DFT results

tetragonal NbRu₂RhAl₂ (P4mm), Ni_Ru defect (8-fold site), 1 of 8 replaced by GGA-PBEsol => D(E) averaged from about 0.4 eV below to about 0.4 eV above E_F 0.489 states/eV per atom
TiGe2 (P6222) by r²SCAN => D(E) averaged from about 0.4 eV below to about 0.4 eV above E_F 0.421 states/eV per atom
Sc2RuBi (P4/mmm), Zr substituting for Sc, 1 in 16 by r2SCAN+rVV10 => D(E) averaged from about 0.4 eV below to about 0.4 eV above E_F 0.391 states/eV per atom
trigonal Zr₄TiNbN₆ (P3m1) by GGA-PBEsol => D(E) averaged from about 0.4 eV below to about 0.4 eV above E_F 0.374 states/eV per atom
Sc2SbSe (P-6m2) by TASK => D(E) averaged from about 0.4 eV below to about 0.4 eV above E_F 0.416 states/eV per atom
trigonal Hf₂TaSnS₈ (P3m1), Ti_Hf defect (site 2 of 2), 1 of 8 replaced by rVV10 => D(E) averaged from about 0.4 eV below to about 0.4 eV above E_F 0.238 states/eV per atom
orthorhombic Ir₂Rh (Immm), Pd_Rh defect, 1 of 9 replaced by HSE => D(E) averaged from about 0.4 eV below to about 0.4 eV above E_F 0.765 states/eV per atom
hexagonal Ti₂Nb₂GaC₃ (P6₃/mmc), Zr_Ti defect, doped with 8.33% zirconium by r2SCAN+SOC => D(E) averaged from about 0.4 eV below to about 0.4 eV above E_F 0.427 states/eV per atom
orthorhombic Ni₆InPdSn₃Sb (Pmm2) by vdW-DF2 => D(E) averaged from about 0.4 eV below to about 0.4 eV above E_F 0.714 states/eV per atom, ΔH_mix relative to Ni₆In₂Sn₃Sb (Pmm2) and Ni₆Pd₂Sn₃Sb (Pmm2) -6.582 meV per atom
monoclinic Ti₆C₅F (C2/m), V_Ti (q = 0) defect (site 1 of 2), supercell of 36 atoms by HISS => D(E) averaged from about 0.4 eV below to about 0.4 eV above E_F 0.195 states/eV per atom
rhombohedral Mg₄RhAu₂Ag (R3̄m), Cd_Mg defect (next to 3 Ag, 4 Au, 6 Mg and 1 Rh), 1 of 16 replaced by rev-vdW-DF2 => D(E) averaged from about 0.4 eV below to about 0.4 eV above E_F 0.324 states/eV per atom
Ir3Ni (P4/mmm), neutral Ir vacancy (next to 12 Ir), 32-atom cell by r²SCAN => D(E) averaged from about 0.4 eV below to about 0.4 eV above E_F 1.135 states/eV per atom